Calculated properties

[r²SCAN+rVV10] monoclinic CrTiS₄ (space group C2/m): magnetic moment per atom = 0.37 μB/atom
[DFT-r2SCAN] tetragonal SrRuO₄ (space group I4₁/a): magnetic moment per atom = 0.00 μB/atom